When the surface reaction Ru(acac)3(ads) → Ru(acac)2(ads) + acac(ads) on Ru(0001) at an initial H coverage of 7.5 nm⁻² (1.59 nm² cell, acac: acetylacetonate) is calculated with r²SCAN+rVV10//rev-vdW-DF2 (remark: the same calculation in rev-vdW-DF2 missed its lab check on clean surfaces' barriers; DFT didn't follow the whole path), the intrinsic activation energy of the surface step, from the adsorbed reactant is 0.30 eV. We ran PBE0-D3(BJ) on r²SCAN+rVV10 geometries on one HCl molecule in amorphous Si4O5N2 (remark: not checked against measurements; a learned potential made the glass; for the intact gas, which may also react with the glass; in some cells a lower path may be missing, or the top is approximate, as no saddle converged) and found that its median permeation activation energy EP (5 cells, maximum along the most favorable pathway through the glass, measured from the free gas) is 2.68 eV and its energy barrier for diffusion along the easiest path through the glass (highest point minus lowest-energy site, median of 5 supercells) is 2.86 eV. We ran r²SCAN+rVV10 on trisilylamine adsorbed on bare RuAl(110) (coverage 1.00 per nm², reacted: split into Si3NH4 (on Al and Ru) and 5 × H (on Ru), 5 Si-H bonds opened) (remark: this method missed its lab check) and found that its reactive adsorption energy E_ads vs. gas-phase adsorbate (more negative = stronger binding) is -7.21 eV. We ran HSE06-D3(BJ)//r²SCAN+rVV10 on the reaction O-H* + MoO2Br2 → O-MoO2Br* + HBr on a-Al2O3 with a surface OH coverage of 7.2 per nm² (1.11 nm² periodic slab model) (remark: r2SCAN+rVV10 missed its lab check on barriers; one patch of a glass that a learned potential made; other bonds change too; the slab has a lower form) and found that its saddle-point energy relative to the isolated reactants is -1.16 eV. When Rh_4 adsorbed on pristine β-Si3N4(0001) (lowest-energy structure found, unreacted with the surface) is calculated with DFT-PBEsol (remark: the same calculation in r2SCAN+rVV10 missed its lab check; the surface is metastable, as it has a lower form), the cluster binding energy per atom vs. separated adatoms on the surface (positive = bound) is 0.03 eV, the E_f/atom, referenced to the bulk metal is 0.77 eV, the energy released per atom on forming the adsorbed cluster from free gas-phase atoms (positive if exothermic) is 5.91 eV and the E_frag (2 + 2 atoms, fragments adsorbed) is -0.40 eV. We ran r²SCAN on r²SCAN+rVV10 geometries on a substrate-free ZrO2 film with a thickness of 6 cation layers, cut parallel to the (010) plane of the polar Pca21 crystal (biaxially strained by +1.5%, bare surfaces, polar axis [001]) (remark: not checked against measurements; it may have no barrier to the lower form; only metastable) and found that its specific surface energy (mean of both faces, relative to the equally strained crystal) is 1.79 J/m², its E_rel (ref. bulk m-phase, P21/c, at zero strain) is 574.9 meV per cation and its unsigned vacuum potential jump ΔV_vac between opposite faces is 0.00 eV. We ran r²SCAN+rVV10 on the band of the skeletal bend at N bonded to two C and Si (mixed with the skeletal bend at Si bonded to two C, N and O; one mode per cell) at the reacting site after the step O-H* + SiMe2(NMe2)2 → O-SiMe2(NMe2)* + HNMe2 on α-cristobalite SiO2(101) slab bearing 4.9 single silanols (≡Si-OH) per square nanometer of surface (slab model with a cell area of 1.6 nm²) (remark: such values missed their lab check in r2SCAN+rVV10; the product may have lower forms; less sure, as it couples to atoms that were held) and found that its harmonic wavenumber is 420 cm^-1 and its harmonic wavenumber after deuteration (H → D) is 380 cm^-1. When NiSi thermal ALD with alternating Ni(CH2CHCH2)2 and SiH4 pulses, Ni(CH2CHCH2)2 first, on NiSi(111) with mixed Ni–Si termination (doses: 10 Pa for 2 s then 100 Pa for 10 s, with 5 s purges) is calculated with a mean-field microkinetic model on RPBE//rev-vdW-DF2 (worse than guessing on published processes) (remark: this model missed its lab check; growth from the precursor alone may be false; the model has no sink for the precursor's carbon, so any that stays limits growth; no growth of NiSi, with solid C favoured; that may be false, as this functional puts deposition too far uphill; not yet steady), the net growth per cycle (GPC) of Ni at 200 °C is 0.018 atoms/nm², the net growth per cycle (GPC) of Si at 200 °C is 0.021 atoms/nm², the net growth per cycle (GPC) of Ni at 300 °C is 0.018 atoms/nm² and the net growth per cycle (GPC) of Si at 300 °C is 0.046 atoms/nm². We ran rev-vdW-DF2 on indium ad-atom on a single freestanding sheet of 2H-phase MoTe2 (remark: not checked against measurements) and found that its E^f[X^0] with μ_In fixed at bulk elemental In is 1.19 eV. When an O atom (bonded to 1 Ga and 3 Zn; 3.88 Å from the defect) at interstitial H (charge +1; as a hydroxyl; nearest metals Zn at 2.3 Å, Ga at 2.5 Å, Zn at 2.5 Å, In at 2.6 Å and Zn at 2.9 Å) in amorphous In-Ga-Zn oxide (In:Ga:Zn = 1:1:4) is calculated with DFT-r2SCAN (remark: not checked against measurements; a learned potential made the glass; includes a lasting rearrangement of the glass; without the cell's charged background, about 0.2 eV higher per unit of positive charge; with the core hole its sign may differ), the initial-state contribution to the O 1s binding energy shift from the average over O atoms in the defect-free film is -0.18 eV and the O 1s binding energy shift in the initial-state approximation, relative to the same atom without the defect is 0.25 eV. When KCu4S3 (P4/mmm) (r2SCAN structure) is calculated with DFT-r2SCAN, the a-axis ρ₀λ figure of merit in the constant-mean-free-path approximation is 21.6 ×10⁻¹⁶ Ω m², the ρ₀λ product along c (constant mean free path approximation) is 108 ×10⁻¹⁶ Ω m² and the ρλ (constant λ, from direction-averaged σ) is 29.5 ×10⁻¹⁶ Ω m². We ran PBEsol + Landauer transport on the CsCl-type RuAl(110) / about 10 Å of melt-quenched Ta3SiN2 / CsCl-type RuAl(110) junction (energetically most favorable of 3 small supercell samples, bottom-to-top layer order, in-plane alignment with close-packed rows parallel) (remark: the same calculation in r2SCAN missed its lab check on sharp joins of pure metals; a learned potential made the glass) and found that its resistance-area product is 3.95 fΩ m², its mean reflection coefficient for electrons is 84.4 % and its Landauer conductance per unit cross-sectional area is 0.2135 ×10¹⁵ S/m².